First-principles data

At the DFT (r2SCAN) level, Ti on the Co site at the coincidence interface between B20 CoSi(001) and O-terminated α-quartz SiO$_2$(0001) (Γ = 1/1.54 atoms/nm², 8:7 interface supercell, twisted by 0°, SiO$_2$ lattice strained 2.9% and 1.8%) (remark: not checked against measurements; an idealized interface, with no sites tried inside the SiO2; the partner has distorted; r2SCAN probably overstates its magnetism; the host has moments that may be an artifact; the interface was relaxed in a higher electronic state; the conductor would break within itself first; the fracture surfaces are metastable; the bare oxygen-rich face may have a lower form) shows a free surface segregation energy, bulk CoSi substitutional site → CoSi fracture surface (negative when surface-bound) of -2.61 eV.
At the r2SCAN+rVV10//rev-vdW-DF2 level, the reaction Ir(hfac)(CO)2* → Ir(CO)2* + hfac* on Ir(111) precovered with 5.6 CO per nm² (1.61 nm² cell, hfac: hexafluoroacetylacetonate) (remark: the same calculation in rev-vdW-DF2 missed its lab check on clean surfaces' barriers; DFT didn't follow the whole path; the clean surface's value is doubtful) shows a transition-state energy relative to that on the clean surface, both referenced to the gas phase of 0.97 eV.
At the LAK on r2SCAN geometries level, a Zn atom (bonded to 5 O; 2.47 Å from the defect) at interstitial H (charge -1; as a hydroxyl; nearest metals Ga at 2.2 Å, Zn at 2.4 Å, Zn at 2.5 Å, Ga at 2.5 Å and Zn at 2.6 Å) in amorphous In-Ga-Zn oxide (In:Ga:Zn = 1:2:1) (remark: such values missed their lab check; a learned potential made the glass; metals trap two of the electrons, and in HSE06 such forms are almost never as stable as charge +1; includes a lasting rearrangement of the glass) shows a ⁶⁷Zn quadrupole coupling constant (C_Q) of 22.6 MHz.
At the hybrid DFT (HSE06) level, interstitial Ti in MgZn7Se8 (space group F-43m) (an ordered alloy) (remark: a lower state may be missing; less sure for a partly filled d or f shell; a charge may not be stable; the host's gap may be too narrow; this method missed its lab check) shows a (+3/+2) triple donor level above the valence band of 0.24 eV and a (+3/+2) triple donor level below the conduction band of 2.26 eV.
At the r2SCAN with HSE06 band edges level, substitutional Si on the Al site (Si$_{\mathrm{Al}}$) in ordered Ga$_{0.25}$Al$_{0.75}$P (space group P$\bar{4}$3m, No. 215) (chemically ordered alloy, elemental reservoirs (Δμ$_i$ = 0 for all species)) (remark: not checked against measurements) shows a defect formation energy with E$_F$ halfway between the VBM and CBM of 1.06 eV and a most stable charge state with the Fermi level at midgap of 1 e.
At the DFT (r2SCAN) level, a Ga atom (bonded to 4 O; 2.88 Å from the defect) at interstitial H (charge -1; as a hydroxyl; nearest metals Ga at 2.4 Å, Ga at 2.4 Å, Ga at 2.9 Å, Ga at 3.3 Å and Ga at 3.4 Å) in non-crystalline Ga$_2$O$_3$ (remark: not checked against measurements; a learned potential made the glass; metals trap two of the electrons; includes a lasting rearrangement of the glass; without the cell's charged background, about 0.2 eV higher per unit of positive charge; with the core hole its sign may differ) shows a Ga 1s XPS binding energy shift (initial-state approximation) referenced to the mean of all Ga sites in the defect-free film of 0.19 eV and an initial-state Ga 1s core-level shift (CLS) from the same atom's binding energy in the pristine structure of 0.06 eV.
According to r2SCAN+rVV10, a single W adatom on Mo(110) with Cu in a quarter of its top layer (remark: this method missed its lab check on metal adatoms; the added element's arrangement is assumed) has an E$_{ads}$ (vs. isolated atom, negative = bound) of -6.344 eV.
At the HSE06 on r2SCAN geometries level, BAs (F-43m) with C on 6.25% of the B sites (2.3×10²¹ cm⁻³) (periodic array of neutral dopants, at the undoped r2SCAN lattice, no spin-orbit coupling) (remark: not checked against measurements; the band is ill-defined at some k-points) shows a band velocity at the Fermi surface normalized to the undoped band's (corrected for the dopant array's band folding) of 0.93, a spectral weight of the band crossing E$_F$ after unfolding of 74 %, a carbon admixture in the band at the Fermi energy of 11 % and a pre-doping band weight on the replaced atom at E$_F$ of 2.8 %.
According to RPBE at r2SCAN's lattice, a Mo–O defect pair (Mo$_{\mathrm{In}}$–O$_{\mathrm{i}}$) in bixbyite In$_2$O$_3$ (space group Ia$\bar{3}$, No. 206) (charge state 0, C1 symmetry) has an O-Mo bond distance at the defect site of 1.825 Å.
According to ωB97M-V/SMD//B3LYP-D4, the aqueous reaction H2O2 + H12OSi6 (SMILES O[SiH]1[SiH2][SiH2][SiH2][SiH2][SiH2]1) → H2O + H12O2Si6 (SMILES O[SiH]1O[SiH2][SiH2][SiH2][SiH2][SiH2]1) (in pure water, 1 M undissociated molecules, continuum solvation only) (remark: checked against only a few measurements) has a Gibbs free energy of reaction at 25 °C of -514.1 kJ/mol and a ΔE$_{elec}$ of reaction of -531.9 kJ/mol.
According to LC-ωPBE-D3(BJ)/SMD//B3LYP-D4 with no outer waters, the aqueous conversion of [Cu(C7H6N2)(H2O)5]²⁺ (octahedral, doublet, ligand bound by 1 ring N, protonated at ring N) to [Cu(C7H6N2)(H2O)4]²⁺ (square pyramidal, doublet, ligand bound by 1 ring N, protonated at ring N) (balanced by liquid water; ligand, in any protonation state: benzimidazole) (remark: not checked against measurements) has a standard Gibbs energy difference (products − reactants) at 25 °C of -3.4 kJ/mol.
At the DFT (r2SCAN) level, the Σ41 (540)[001] symmetric tilt grain boundary in CsCl-type RhAl (remark: not checked against measurements) shows a work of separation of the perfect crystal along the grain boundary planes of 4.22 J m⁻².